Calculated properties

Mn2PtGe in P4/mmm was studied in DFT (r2SCAN), where its theoretical energy gap equals 0.00 eV. K2ScAlO4 in I-4 was studied in DFT (r2SCAN), where its energy above the hull (EAH) equals 66 meV atom⁻¹, its energy of cohesion equals 5.44 eV atom⁻¹ and its crystallographic density Dx equals 2.77 g/cm^3. Within DFT (r2SCAN), CsRb2YF6 in C2/m is found to have an absolute value of the nuclear quadrupole coupling constant of rubidium of 12.1 MHz, a highest NQR transition frequency for Rb of 6.79 MHz, a principal EFG component Vzz at the Y site of -1.27 ×10²¹ V/m² and a η of the EFG at Y of 0.70. WPt2Zn in P4/mmm was studied in DFT (r2SCAN), where its 400–700 nm absorption cross section per volume of a sphere in water in the small-particle limit equals 14 μm²/μm³ and its 700–1350 nm absorption cross section per volume of a sphere in water in the small-particle limit equals 4.3 μm²/μm³. Within r2SCAN+rVV10, C16H13NO3 in P21 is found to have a closest H–N contact distance of 1.02 Å, a closest C–H contact distance of 1.08 Å, a closest C–O contact distance of 1.21 Å, a shortest C–C distance of 1.37 Å and a closest C–N contact distance of 1.37 Å. Within DFT (r2SCAN), Ba2MnIr3O12 in R-3m is found to have a principal EFG component Vzz at the Ba site of -1.88 ×10²¹ V/m², a η of the EFG at Ba of 0.00, an absolute value of the nuclear quadrupole coupling constant of barium of 10.7 MHz, a highest NQR transition frequency for Ba of 5.36 MHz, a principal EFG component Vzz at the Mn site of 0.70 ×10²¹ V/m² and a η of the EFG at Mn of 0.00. MgGa2Al2 in C2/c was studied in DFT (r2SCAN), where its imaginary dielectric function ε2 (interband only) at 0.5 eV equals 221, its imaginary dielectric function ε2 (interband only) at 0.75 eV equals 139, its imaginary dielectric function ε2 (interband only) at 1 eV equals 105, its imaginary dielectric function ε2 (interband only) at 1.25 eV equals 69, its imaginary dielectric function ε2 (interband only) at 1.5 eV equals 49 and its imaginary dielectric function ε2 (interband only) at 2 eV equals 24. costibite cobalt antimony sulfide in Pmn2_1 was studied in DFT (r2SCAN), where its intensity reflection coefficient at 450 nm equals 45 %, its intensity reflection coefficient at 550 nm equals 47 %, its intensity reflection coefficient at 633 nm equals 50 % and its intensity reflection coefficient at 650 nm equals 50 %. FePS in P2/m was studied in DFT (r2SCAN), where its solar absorptance of an opaque sample equals 54 %, its luminous transmittance of a 10 nm thick film equals 24 %, its hyperbolic bandwidth equals 0.00 eV and its mean interband ε″ (800–2500 nm) equals 9.2. KCaRhCl6 in P-31c was studied in hybrid DFT (HSE06), where its theoretical direct gap Eg^dir equals 3.69 eV and its theoretical band gap including spin-orbit coupling equals 3.65 eV. Within DFT (r2SCAN), Mg5Au2 in Ibam is found to have a rigidity modulus of 24.1 GPa, a Young's modulus (Y) of 64.5 GPa, a Poisson coefficient of 0.34, a crystallographic density Dx of 6.29 g/cm^3, a bulk modulus B of 65.6 GPa and a Ranganathan–Ostoja-Starzewski anisotropy index of 1.1. C11H8BrNO3 in P-1 was studied in r2SCAN+rVV10, where its electron occupation of the 2p subshell per carbon atom equals 2.6, its mean energy of the filled carbon 2p states measured from the valence band edge equals -4.92 eV, its electron occupation of the 1s subshell per hydrogen atom equals 0.7, its mean energy of the filled hydrogen 1s states measured from the valence band edge equals -5.43 eV, its electron occupation of the 2p subshell per oxygen atom equals 4.5 and its mean energy of the filled oxygen 2p states measured from the valence band edge equals -3.66 eV. Within DFT (r2SCAN), Y6SnAs3S2 in C2/m is found to have a single-crystal elastic constant C46 of -6.8 GPa. Bi2In2Se5 in P-3m1 was studied in hybrid DFT (HSE06), where its theoretical band gap including spin-orbit coupling equals 0.00 eV. Within r2SCAN+rVV10, C8H24As6BiN2RbS12 in R-3 is found to have a single-crystal elastic constant C15 of -0.4 GPa. Ca2YW2O8(AsO4) in I4_1/a was studied in DFT (r2SCAN), where its mh (∥ ab) equals 5.4 m_e and its effective hole mass along the crystallographic c axis equals 41 m_e. Within DFT (r2SCAN), CeZn2Ga2 in I4/mmm is found to have a 400–700 nm absorption cross section per volume of a sphere in water in the small-particle limit of 12 μm²/μm³ and a 700–1350 nm absorption cross section per volume of a sphere in water in the small-particle limit of 5.1 μm²/μm³. Pb3SnBr8 in R-3m was studied in r2SCAN+rVV10 shifted to the HSE06 gap, where its no(589 nm) equals 2.36 and its nc(589 nm) equals 2.26. Within DFT (r2SCAN), MgAgGa2 in I4/mmm is found to have an average Bader charge of Mg of 1.58 e, an average Bader charge of Ag of -0.62 e and an average Bader charge of Ga of -0.48 e. La2Pt2Te in P4/mbm was studied in r2SCAN+rVV10, where its rigidity modulus equals 23.1 GPa, its Young's modulus (Y) equals 63.8 GPa, its Poisson coefficient equals 0.38, its crystallographic density Dx equals 10.6 g/cm^3, its bulk modulus B equals 88.7 GPa and its Ranganathan–Ostoja-Starzewski anisotropy index equals 1.7. Within r2SCAN+rVV10, Ba2SeF2 in I4/mmm is found to have an average Bader charge of Ba of 1.57 e, an average Bader charge of Se of -1.44 e and an average Bader charge of F of -0.85 e. Within hybrid DFT (HSE06), PbGeI4 in C2/m is found to have a theoretical direct gap Eg^dir of 2.73 eV, a theoretical band gap including spin-orbit coupling of 2.24 eV and a theoretical lowest direct energy gap with spin–orbit effects of 2.24 eV. Within DFT (r2SCAN), Rh2HfSi in Cmcm is found to have a 400–700 nm absorption cross section per volume of a sphere in water in the small-particle limit of 13 μm²/μm³ and a 700–1350 nm absorption cross section per volume of a sphere in water in the small-particle limit of 4.4 μm²/μm³. Sr3Ir2Ga2 in Pbcm was studied in DFT (r2SCAN), where its density of electronic states at εF equals 0.37 per eV per atom.